Cu₂SiSe₃(010) surface (Imm2), 11.5 Å film by r2SCAN -> surface energy 0.28 J/m2